Simulation summary

rhombohedral Ag₁₇Ba₂ [R3̄m] by r²SCAN+rVV10 => net magnetic moment 0.00 μB/atom
tetragonal AlIrCoFe [P4/nmm] by r2SCAN => net magnetic moment 1.25 μB/atom
Fe2Ir [P4/nmm] by r2SCAN => net magnetic moment 2.33 μB/atom
trigonal MgCaLi₄O₄ [P3̄m1] by r2SCAN => net magnetic moment 0.00 μB/atom
monoclinic LaAs₂ [P2₁/c] by r2SCAN => net magnetic moment 0.00 μB/atom
monoclinic Al₃K₃S₄I₄ [C2] by PBE => net magnetic moment 0.00 μB/atom
monoclinic AlLuSrO₄ [C2/m] by r2SCAN => net magnetic moment 0.00 μB/atom
cubic Al₂PtLi [Fm3̄m] by PBE => net magnetic moment 0.00 μB/atom
rhombohedral MoNaO₂ [R3̄m] by r²SCAN+U => net magnetic moment 0.00 μB/atom
tetragonal NiFeTa₄B₄ [P4/mnc] by r2SCAN => net magnetic moment 0.00 μB/atom
monoclinic BaRbAsO₄ [C2/m] by HSE06 => net magnetic moment 0.00 μB/atom
monoclinic C₅H₃NCl₄ [Cm] by r²SCAN+D4 => net magnetic moment 0.00 μB/atom
βII-VLi₃O₄ by r²SCAN+D3 => net magnetic moment 0.00 μB/atom
orthorhombic BeZnSe₂ [C222] by r²SCANh => net magnetic moment 0.00 μB/atom
I2O5 [Fdd2] by r²SCAN+rVV10 => net magnetic moment 0.00 μB/atom
monoclinic Sc₂BiS₃Br₃ [P2₁/m] by r²SCAN+rVV10 => net magnetic moment 0.00 μB/atom
KLi2P [Pmmn] by r2SCAN => net magnetic moment 0.00 μB/atom
monoclinic ordered NiSn₀.₂₅Ge₀.₇₅ [Pm] by r2SCAN => net magnetic moment 0.00 μB/atom
Ga2TeS2 [I41md] by r2SCAN => net magnetic moment 0.00 μB/atom
orthorhombic GaPd₂Gd [Pnma] by r2SCAN (remark: the magnetic order is undecided) => net magnetic moment 1.83 μB/atom
LuGaN2 [P3m1] by HSEsol => net magnetic moment 0.00 μB/atom
orthorhombic Zr₂HfO₆ [Immm] by r²SCANh => net magnetic moment 0.00 μB/atom
MgSn2As2 [R-3m] by r2SCAN => net magnetic moment 0.00 μB/atom
Co2Ni2Be3P [P-4m2] by r2SCAN => net magnetic moment 0.00 μB/atom